Computed values

* methyl-terminated amorphous SiO2 with residual OH (2.8 Si-CH3 and 1.4 OH per nm²), a model of SiOCH, reaction C6H15Si* + H2 → C6H16Si + H* at a full inhibitor layer of butyl(dimethylamino)dimethylsilane (bound by SiMe2(nBu)(NMe2) + H* → SiC6H15* + C2H7N; 0.7 per nm²), 1.45 nm² cell, gas at 10 Pa: transition-state theory on ωB97M-V//r2SCAN+rVV10 (remark: r2SCAN+rVV10 missed its lab check on layers' densities and losses; one patch of a glass that a learned potential made; the slab may have a lower form) log10 of the site-normalised net rate (s⁻¹) at 150 °C, parallel reactions not considered -29.9, log10 of the site-normalised net rate (s⁻¹) at 250 °C, parallel reactions not considered -23.7, log10 of the site-normalised net rate (s⁻¹) at 350 °C, parallel reactions not considered -19.5, log10 of the site-normalised net rate (s⁻¹) at 450 °C, parallel reactions not considered -16.4
* clean Ru(0001), reaction Ru(tmm)(CO)3 → Ru(tmm)(CO)2* + CO* (Ru(tmm)(CO)3 = tricarbonyl(trimethylenemethane)ruthenium) at a full inhibitor layer of (dimethylamino)trimethylsilane (bound by SiMe3(NMe2) → SiC5H14N* + ½ H2; 1.9 per nm²), less one molecule per cell,, 1.57 nm² cell, gas at 10 Pa: transition-state theory on r2SCAN+rVV10 (remark: not checked against measurements; no saddle was found; the product can fall back, so it assumes a further step that takes 1 s; the products lie above the transition state; with estimated vibrations) log10 of the site-normalised net rate (s⁻¹) at 150 °C, parallel reactions not considered -3.0, log10 of the site-normalised net rate (s⁻¹) at 250 °C, parallel reactions not considered -2.4, log10 of the site-normalised net rate (s⁻¹) at 350 °C, parallel reactions not considered -2.0
* OH-terminated amorphous Al2O3 (7.2 OH nm⁻²), reaction O-H* + Hf(MeCp)2Me(OMe) → O-Hf(MeCp)2Me* + MeOH (Hf(MeCp)2Me(OMe) = methoxo(methyl)bis(methylcyclopentadienyl)hafnium), 2.22 nm² cell, gas at 10 Pa: transition-state theory on r2SCAN+rVV10 (remark: this method missed its lab check on sticking probabilities; a lower path may exist; includes a rearrangement of the surface; one patch of a glass that a learned potential made; the slab has a lower form; with estimated vibrations) log10 of the site-normalised net rate (s⁻¹) at 150 °C, parallel reactions not considered 2.7, log10 of the site-normalised net rate (s⁻¹) at 250 °C, parallel reactions not considered 1.3, log10 of the site-normalised net rate (s⁻¹) at 350 °C, parallel reactions not considered 0.4, log10 of the site-normalised net rate (s⁻¹) at 450 °C, parallel reactions not considered -0.3
* clean W(110), reaction MoCl5 → MoCl4* + Cl* at a full inhibitor layer of 2,2,6,6-tetramethyl-3,5-heptanedione (enol) (bound by Hthd → C11H19O2* + ½ H2; 1.3 per nm²), less one molecule per cell,, 1.48 nm² cell, gas at 10 Pa: transition-state theory on r2SCAN+rVV10 (remark: not checked against measurements; an unconfirmed saddle; other bonds change too; with estimated vibrations) log10 of the site-normalised net rate (s⁻¹) at 250 °C, parallel reactions not considered 4.1, log10 of the site-normalised net rate (s⁻¹) at 400 °C, parallel reactions not considered 4.1, log10 of the site-normalised net rate (s⁻¹) at 550 °C, parallel reactions not considered 4.0
* OH-terminated amorphous InGaZnO4 (6.9 OH nm⁻²), reaction O-H* + HfCl4 → O-HfCl3* + HCl at a full inhibitor layer of butanethiol (bound by BuSH + OH* → C4H9S* + H2O; 5.2 per nm²), less one molecule per cell,, 1.16 nm² cell, gas at 10 Pa: transition-state theory on r2SCAN+rVV10 (remark: not checked against measurements; from a constrained structure, not a true saddle; one patch of a glass that a learned potential made; the separated products may be too high; the slab has a lower form; the true top may be higher; with estimated vibrations) log10 of the site-normalised net rate (s⁻¹) at 150 °C, parallel reactions not considered 2.7, log10 of the site-normalised net rate (s⁻¹) at 250 °C, parallel reactions not considered 1.8, log10 of the site-normalised net rate (s⁻¹) at 350 °C, parallel reactions not considered 1.2
* H/Si0.5Ge0.5(100)-(2×1) (two H per dimer, one on each atom), reaction Ge-H* + GeH4 → Ge-GeH3* + H2, 1.22 nm² cell, gas at 10 Pa: transition-state theory on ωB97M-V//r2SCAN+rVV10 (remark: r2SCAN+rVV10 missed its lab check on sticking probabilities; one random arrangement of the alloy) log10 of the site-normalised net rate (s⁻¹) at 150 °C, parallel reactions not considered -23.6, log10 of the site-normalised net rate (s⁻¹) at 250 °C, parallel reactions not considered -18.6, log10 of the site-normalised net rate (s⁻¹) at 350 °C, parallel reactions not considered -15.2, log10 of the site-normalised net rate (s⁻¹) at 450 °C, parallel reactions not considered -12.7
* amorphous HfO2 with 6.7 OH per nm², reaction O-H* + Hf(MeCp)2Me2 → O-Hf(MeCp)2Me* + CH4 (Hf(MeCp)2Me2 = dimethylbis(methylcyclopentadienyl)hafnium) at a full inhibitor layer of aniline (bound by aniline + OH* → C6H6N* + H2O; 4.2 per nm²), less one molecule per cell,, 1.19 nm² cell, gas at 10 Pa: transition-state theory on rev-vdW-DF2//r2SCAN+rVV10 (remark: not checked against measurements; a surface atom is drawn up, over an unknown barrier; an unconfirmed saddle; one patch of a glass that a learned potential made; with estimated vibrations) log10 of the site-normalised net rate (s⁻¹) at 150 °C, parallel reactions not considered -20.7, log10 of the site-normalised net rate (s⁻¹) at 250 °C, parallel reactions not considered -17.3, log10 of the site-normalised net rate (s⁻¹) at 350 °C, parallel reactions not considered -15.1
* OH-terminated amorphous TiO2 (4.1 OH nm⁻²), reaction [C2H5O]* + Ru(EtCp)2 → EtCp* + [C2H5O]Ru(EtCp) (Ru(EtCp)2 = bis(ethylcyclopentadienyl)ruthenium) at a full inhibitor layer of ethanol (bound by EtOH + OH* → C2H5O* + H2O; 4.1 per nm²), less one molecule per cell,, 1.46 nm² cell, gas at 10 Pa: transition-state theory on optB88-vdW//r2SCAN+rVV10 (remark: not checked against measurements; from a constrained structure, not a true saddle; one patch of a glass that a learned potential made; the constraint may raise the top; the products lie above the transition state; the separated products may be too high; with estimated vibrations) log10 of the site-normalised net rate (s⁻¹) at 150 °C, parallel reactions not considered -22.7, log10 of the site-normalised net rate (s⁻¹) at 250 °C, parallel reactions not considered -17.9, log10 of the site-normalised net rate (s⁻¹) at 350 °C, parallel reactions not considered -14.9
* clean Co(0001), reaction [C4H7O]* + HfCl4 → Cl* + [C4H7O]HfCl3* at a full inhibitor layer of butanal (bound by butanal → C4H7O* + ½ H2; 6.1 per nm²), 1.47 nm² cell, gas at 10 Pa: transition-state theory on optB88-vdW//r2SCAN+rVV10 (remark: not checked against measurements; a higher saddle may lie on the way; from a constrained structure, not a true saddle; the product can fall back, so it assumes a further step that takes 1 s; the top may be a constrained point on the way into the layer; with estimated vibrations) log10 of the site-normalised net rate (s⁻¹) at 150 °C, parallel reactions not considered -36.0, log10 of the site-normalised net rate (s⁻¹) at 250 °C, parallel reactions not considered -31.8, log10 of the site-normalised net rate (s⁻¹) at 350 °C, parallel reactions not considered -28.8
* amorphous Si3N4 with 4.3 NH2 and 4.3 NH per 100 Å² of surface, reaction WF6 → WF5* + F* at a full inhibitor layer of acetic acid (bound by AcOH + NH2* → C2H3O2* + NH3; 4.3 per nm²), less one molecule per cell,, 1.16 nm² cell, gas at 10 Pa: transition-state theory on r2SCAN+rVV10 (remark: not checked against measurements; its edge-sharing tetrahedra may be unusually reactive; one patch of a glass that a learned potential made; the product can fall back, so it assumes a further step that takes 1 s; the slab has a lower form; with estimated vibrations) log10 of the site-normalised net rate (s⁻¹) at 250 °C, parallel reactions not considered -2.0, log10 of the site-normalised net rate (s⁻¹) at 400 °C, parallel reactions not considered -4.3, log10 of the site-normalised net rate (s⁻¹) at 550 °C, parallel reactions not considered -5.7
* 2×1-reconstructed Si(100) with both atoms of each dimer terminated by one H apiece, reaction Si-H* + AcOH → Si-OAc* + H2 (AcOH = acetic acid), 1.18 nm² cell, gas at 10 Pa: transition-state theory on ωB97M-V//r2SCAN+rVV10 (remark: r2SCAN+rVV10 missed its lab check on sticking probabilities) log10 of the site-normalised net rate (s⁻¹) at 150 °C, parallel reactions not considered -11.1, log10 of the site-normalised net rate (s⁻¹) at 250 °C, parallel reactions not considered -8.9, log10 of the site-normalised net rate (s⁻¹) at 350 °C, parallel reactions not considered -7.4, log10 of the site-normalised net rate (s⁻¹) at 450 °C, parallel reactions not considered -6.3
* bare Mo(110), reaction [C5H7O2]* + MoCp2H2 → H* + [C5H7O2]MoH(C5H5)2* (MoCp2H2 = bis(cyclopentadienyl)dihydridomolybdenum) at a full inhibitor layer of acetylacetone (enol) (bound by Hacac → C5H7O2* + ½ H2; 3.3 per nm²), less one molecule per cell,, 1.54 nm² cell, gas at 10 Pa: transition-state theory on optB88-vdW//r2SCAN+rVV10 (remark: not checked against measurements; from a constrained structure, not a true saddle; the final products' energy is unknown; with estimated vibrations) log10 of the site-normalised net rate (s⁻¹) at 150 °C, parallel reactions not considered -48.8, log10 of the site-normalised net rate (s⁻¹) at 250 °C, parallel reactions not considered -39.7, log10 of the site-normalised net rate (s⁻¹) at 350 °C, parallel reactions not considered -33.5
* amorphous WO3 with 4.1 OH/nm² (model of the native oxide on W), reaction [C2H3O2]* + MoO2Cl2 → Cl* + [C2H3O2]MoO2Cl at a full inhibitor layer of acetic acid (bound by AcOH + OH* → C2H3O2* + H2O; 3.4 per nm²), 1.46 nm² cell, gas at 10 Pa: transition-state theory on ωB97M-V//r2SCAN+rVV10 (remark: not checked against measurements; one patch of a glass that a learned potential made; with estimated vibrations) log10 of the site-normalised net rate (s⁻¹) at 250 °C, parallel reactions not considered -11.1, log10 of the site-normalised net rate (s⁻¹) at 400 °C, parallel reactions not considered -8.8, log10 of the site-normalised net rate (s⁻¹) at 550 °C, parallel reactions not considered -7.3
* hydroxylated monoclinic ZrO2(-111), with 4.5 bridging OH per nm², reaction O-H* + HfCl4 → O-HfCl3* + HCl at a full inhibitor layer of aniline (bound by aniline + OH* → C6H6N* + H2O; 2.3 per nm²), 1.33 nm² cell, gas at 10 Pa: transition-state theory on rev-vdW-DF2//r2SCAN+rVV10 (remark: not checked against measurements; an unconfirmed saddle; the separated products may be too high; with estimated vibrations) log10 of the site-normalised net rate (s⁻¹) at 150 °C, parallel reactions not considered 4.2, log10 of the site-normalised net rate (s⁻¹) at 250 °C, parallel reactions not considered 4.1, log10 of the site-normalised net rate (s⁻¹) at 350 °C, parallel reactions not considered 4.1
* bare TiN(100) surface, reaction [CH3O]* + Hf(NMe2)4 → NMe2* + [CH3O]Hf(NMe2)3 (Hf(NMe2)4 = tetrakis(dimethylamido)hafnium) at a full inhibitor layer of trimethoxy(propyl)silane (bound by Si(nPr)(OMe)3 → SiC5H13O2* + CH3O*; 1.7 per nm²), less one molecule per cell,, 1.78 nm² cell, gas at 10 Pa: transition-state theory on r2SCAN+rVV10 (remark: not checked against measurements; from a constrained structure, not a true saddle; in the adsorbed product the ligand only bridges to the surface; its electronic state is in doubt; the constraint may raise the top; the products lie above the transition state; with estimated vibrations) log10 of the site-normalised net rate (s⁻¹) at 150 °C, parallel reactions not considered 1.8, log10 of the site-normalised net rate (s⁻¹) at 250 °C, parallel reactions not considered 0.1, log10 of the site-normalised net rate (s⁻¹) at 350 °C, parallel reactions not considered -1.1
* OH-terminated amorphous Ta2O5 (4.7 OH nm⁻²), reaction Mo(PhEt)2 → Mo(PhEt)* + PhEt (Mo(PhEt)2 = bis(ethylbenzene)molybdenum), 1.27 nm² cell, gas at 10 Pa: transition-state theory on HSE06-D3(BJ)//r2SCAN+rVV10 (remark: r2SCAN+rVV10 missed its lab check on sticking probabilities; a lower path may exist; crowded by its periodic images; from a constrained structure, not a true saddle; one patch of a glass that a learned potential made; the slab has a lower form; with estimated vibrations) log10 of the site-normalised net rate (s⁻¹) at 150 °C, parallel reactions not considered -21.4, log10 of the site-normalised net rate (s⁻¹) at 250 °C, parallel reactions not considered -15.1, log10 of the site-normalised net rate (s⁻¹) at 350 °C, parallel reactions not considered -12.7, log10 of the site-normalised net rate (s⁻¹) at 450 °C, parallel reactions not considered -11.2